Computed values

Task: estimate the HSE06 hybrid DFT result for In on the Ti site in LiNbO3-type magnesium titanate (1 in 8).
Answer: calculated largest energy gap near the Fermi level 4.360 eV, calculated E<sub>gap</sub> (HOMO-LUMO) 0.000 eV, net spin magnetic moment per cell 1 Bohr magnetons and largest atomic spin magnetic moment 0.175 Bohr magnetons
Experimentally, undoped MgTiO3 (geikielite, R-3) has a band gap of 3.7 eV.

Q: What does r2SCAN meta-GGA give for Sn on the Ga site in YPd<sub>8</sub>Ga<sub>4</sub> (C2/m, #12) (1 in 8)?
A: The substitution energy E<sub>sub</sub> is 0.8 eV.

Task: estimate the r2SCAN+rVV10 result for a sheet of FePbO3 (R-3) (1 layer).
Answer: magnetic moment per atom 0.8 μB per atom

Task: estimate the HSE06 hybrid DFT result for Al<sub>3</sub>GaSe<sub>6</sub> (Cm, #8).
Answer: alloy formation enthalpy from the I41md parent compounds Ga<sub>2</sub>Se<sub>3</sub> and Al<sub>2</sub>Se<sub>3</sub> 1.062 meV/atom

Task: estimate the r2SCAN meta-GGA result for SmTlSe<sub>2</sub>(11-20) surface (R-3m, #166) (4.2 Å film).
Answer: E<sub>vac</sub> − E<sub>VBM</sub> 5.3 eV

Task: estimate the r2SCAN+D3(BJ) result for As on the S site (site 5 of 5) in Zr<sub>4</sub>S<sub>5</sub>SeTe<sub>2</sub> (Pm, #6) (1 in 15) (remark: doubtful).
Answer: substitution energy E<sub>sub</sub> 2.3 eV

Q: What does DFT (PBEsol) give for Cr on the Co site in CoPt<sub>3</sub> (Pm-3m, #221) (1 in 8) (remark: doubtful)?
A: The net spin magnetic moment per cell is 22.37 Bohr magnetons.

Q: What does WC give for K<sub>2</sub>HfH<sub>6</sub>(10-10) surface (P-62m, #189) (21.7 Å film)?
A: The E<sub>vac</sub> − E<sub>CBM</sub> is 0.7 eV.

Task: estimate the r2SCAN meta-GGA result for Al on the Mg site in güggenite (MgCu<sub>2</sub>O<sub>3</sub>) (1 in 8).
Answer: a-axis length 4.030 angstrom, unit-cell edge length b 9.362 angstrom, c 3.143 angstrom, mean dopant–neighbour distance over the 6 closest atoms 1.947 angstrom and lattice volume change on a per-atom basis -0.804 %

Q: What does HSE12s give for Co on the Pd site in PtPd<sub>3</sub>In<sub>4</sub> (R3, #146) (1 in 12) (remark: doubtful)?
A: The average DOS within approximately ±0.4 eV of the Fermi level is 0.180 states/eV per atom.

Q: What does BLYP+D3(BJ) give for a neutral vacancy on the K sublattice in KAsS<sub>3</sub> (P2<sub>1</sub>, #4) (30-atom cell, from the pure elements) (remark: doubtful: it includes the strain energy of another functional's geometry)?
A: The formation energy E<sub>f</sub> is 4.6 eV.

Q: What does r2SCAN meta-GGA give for Ge on the Pd site in delta-Pd<sub>2</sub>Al<sub>3</sub> (P-3m1, #164) (8.33% Ge)?
A: The a-axis length is 4.245 angstrom, the c is 5.144 angstrom, the mean dopant–neighbour distance over the 11 closest atoms is 2.768 angstrom and the lattice volume change on a per-atom basis is 1.006 %.

Q: What does r2SCAN meta-GGA give for a neutral vacancy on the As sublattice in BaPd<sub>2</sub>PAs (I4/mmm, #139) (30-atom cell)?
A: The average outward displacement of the defect's nearest neighbors is 0.007 angstrom and the maximum displacement of a host atom from its unrelaxed position is 0.541 angstrom.

Q: What does PET-OMat-S (machine-learned potential) give for Y3Ni2Zn (P4/mmm)?
A: The lowest ω<sub>opt</sub>(Γ) (< 0 if imaginary) is 55.40 cm⁻¹.

Q: What does PET-OMAD-S (machine-learned potential) give for Sb on the Sn site in cubic niobium-tin (1 in 8)?
A: The substitution energy E<sub>sub</sub> is -0.5 eV.

Task: estimate the DFT (PBEsol) result for SrCuNiP2 (I-4m2).
Answer: lowest ω<sub>opt</sub>(Γ) (< 0 if imaginary) 97.54 cm⁻¹

Task: estimate the rVV10 result for I substituting for Se in Ge2S3Se (Cm) (1 in 6).
Answer: substitution energy E<sub>sub</sub> 0.3 eV

Q: What does DFT (PBEsol) give for MgBe<sub>2</sub>N<sub>2</sub>(10-11) surface (P-3m1, #164) (13.6 Å film)?
A: The E<sub>vac</sub> − E<sub>VBM</sub> is 4.0 eV.

Q: What does HSE06 hybrid DFT give for La2Cd3Ga2 (C2/m)?
A: The volume is 25 A^3/atom.

Q: What does MACE-MPA-0 (machine-learned potential) give for Si on the C site (next to 4 Ta and 2 W) in Ta<sub>5</sub>WC<sub>6</sub> (C2/m, #12) (1 in 18)?
A: The substitution energy E<sub>sub</sub> is 2.0 eV.

Q: What does r2SCAN+D3(BJ) give for Al on the Hg site in Hg<sub>2</sub>As<sub>3</sub>Br (C2/c, #15) (1 in 12) (remark: doubtful: it includes the strain energy of another functional's geometry)?
A: The substitution energy E<sub>sub</sub> is -0.1 eV.

Q: What does r2SCAN meta-GGA give for Ga<sub>3</sub>Al<sub>2</sub>P<sub>2</sub>Sb<sub>3</sub>(11-20) surface (R3m, #160) (4.1 Å film)?
A: The E<sub>surf</sub> is 0.5 J m⁻².

Task: estimate the DFT (PBEsol) result for Pd<sub>4</sub>Te(100) surface (Fdd2, #43) (9.6 Å film).
Answer: average DOS within approximately ±0.2 eV of the Fermi level 0.771 states/eV per atom

Q: What does MACE-MPA-0 (machine-learned potential) give for SrNbO<sub>3</sub> (R-3c, #167)?
A: The heat of formation is -2.9 eV per atom.